DFT results

We ran PBEsol on the (10-10) face of Rh2Pd7 (P-31m) (16.3 Å film) and found that its computed band gap is 0.00 eV.

We ran r2SCAN+D4 on a neutral Sb vacancy (site 3 of 8) in In3GaAl4Sb8 (Pm) (32-atom cell, from the pure elements) and found that its defect formation energy is 2.39 eV.

We ran DD-RSH-CAM on Ge-site Sb (SbGe) in K3H2GeNO3 (P-1) (1 in 4) and found that its computed gap between filled and empty levels is 3.914 eV, its net spin moment of the cell is 1 μB and its largest spin moment on one atom is 0.258 μB.

When neutral interstitial Ga (Ga_i) in Ga3NP2 (I-4m2) (30-atom cell) is calculated with mTASK, the net spin moment of the cell is 1 μB and the largest spin moment on one atom is 0.140 μB.

When SrCaMnBiO6 (Cm) is calculated with AM05 (remark: doubtful: it includes the strain energy of another functional's geometry), the energy of mixing from Ca2MnBiO6 and Sr2MnBiO6 in the C2/m structure is 5.245 meV/atom.

When NbMoIr3Co3 (Amm2) is calculated with PBEsol, the net moment is 0.07 μB/atom.

When 1T-HfS2 is calculated with rVV10, the volume is 22.7 Å³/atom.

We ran HSE06 on the (10-10) face of Cu2Si (P-62m) (15.9 Å film) and found that its work function is 4.73 eV.

When a (100) film of MoFePtNi (about 7 Å thick) is calculated with r²SCAN (remark: doubtful), the density of states within about 0.2 eV of the Fermi level is 0.805 states/eV per atom, the spin polarisation near the Fermi level is 0.02 % and the largest spin moment on one atom is 3.073 μB.

When a neutral Sn vacancy in BaMg6Sn2 (P4/mmm) (36-atom cell, from the pure elements) is calculated with r²SCAN, the defect formation energy is 1.60 eV.

We ran r²SCAN on the (010) face of Sc2ZrCoCu2Al3 (Amm2) (11.3 Å film) and found that its density of states within about 0.2 eV of the Fermi level is 0.749 states/eV per atom.

When vanadium-site In (In_V) in CsCl-type VRu (25% In) is calculated with r²SCAN, the lattice constant a is 3.051 Å, the mean distance from the doped site to its 8 nearest neighbours is 2.642 Å and the change in volume per atom is 6.684 %.

We ran PBEsol on a (110) film of TiPt2Al (about 8 Å thick) and found that its work function is 4.63 eV.

When Mo6NiGa (Pm-3) is calculated with r²SCAN, the density of states within about 0.4 eV of the Fermi level is 0.738 states/eV per atom.

We ran PBEsol on SrCaPtAl (R3m) and found that its elastic constant C13 is 16.72 GPa, its elastic constant C33 is 25.59 GPa, its elastic constant C44 is 6.87 GPa, its Poisson's ratio (Hill average) is 0.373, its longitudinal speed of sound in a polycrystal is 2.860 km/s and its transverse speed of sound in a polycrystal is 1.287 km/s.

We ran PBEsol on Cr-site Li (LiCr) (12-fold site) in Cr23C6 (Fm-3m) (1 in 23) and found that its density of states within about 0.4 eV of the Fermi level is 0.795 states/eV per atom.